DFT results

[PBEsol] CsCl-type CsI (Pm3̄m), (110) surface, film thickness 9.6 Å: mean distance to the nearest neighbour = 3.874 Å, distance between the film's outermost nuclei = 6.362 Å, shortest distance between two atoms = 3.848 Å
[PBEsol] orthorhombic TiNbO₄ (Cmmm), (100) surface, film thickness 9.9 Å: mean distance to the nearest neighbour = 1.917 Å, distance between the film's outermost nuclei = 9.118 Å, shortest distance between two atoms = 1.817 Å
[PBEsol] rhombohedral ZrSrO₂ (R3m), (112̄0) surface, film thickness 5.4 Å: mean distance to the nearest neighbour = 2.060 Å, distance between the film's outermost nuclei = 3.978 Å, shortest distance between two atoms = 1.897 Å
[LDA] rhombohedral K₂ClI (R3̄m), (112̄0) surface, film thickness 4.5 Å: mean distance to the nearest neighbour = 2.999 Å, distance between the film's outermost nuclei = 2.860 Å, shortest distance between two atoms = 2.897 Å
[PBEsol] rhombohedral PbCdSSe (R3m), (112̄0) surface, film thickness 8.1 Å: mean distance to the nearest neighbour = 2.602 Å, distance between the film's outermost nuclei = 6.930 Å, shortest distance between two atoms = 2.520 Å
[PBE] moncheite (PtTe₂), (112̄0) surface, film thickness 6.1 Å: mean distance to the nearest neighbour = 2.642 Å, distance between the film's outermost nuclei = 3.875 Å, shortest distance between two atoms = 2.613 Å
[PBE] WP, slab cut parallel to the (100) plane, roughly 9 Å in thickness, outermost P sites occupied by Sb: mean distance to the nearest neighbour = 2.531 Å, height between the outermost atoms = 9.036 Å, distance from a replaced site to the nearest atom of the rest of the film = 2.926 Å
[PBE] VB2, (11-20) film, about 8 Å thick, with Ta for the outermost V: mean distance to the nearest neighbour = 1.897 Å, height between the outermost atoms = 6.073 Å, distance from a replaced site to the nearest atom of the rest of the film = 2.317 Å